Simulation summary

low-density non-crystalline InGaZnO4 (mass density 5.53 g/cm³), O atom (neighbours Ga at 1.81 Å (which has 3 O), In at 2.16 Å (5 O), In at 2.18 Å (6 O); 3.17 Å from the defect) at an O vacancy (charge +1; the missing O was bonded to 3 In and 1 Ga; nearest metals In at 1.8 Å, Ga at 2.0 Å, In at 2.5 Å, In at 2.6 Å and Zn at 3.2 Å) by HSE06 on r²SCAN geometries (remark: a learned potential made the glass; this form is never the stable one in HSE06) → local s spin magnetization inside the PAW sphere 0.004 electrons, p component of the local spin magnetization in the PAW sphere 0.054 electrons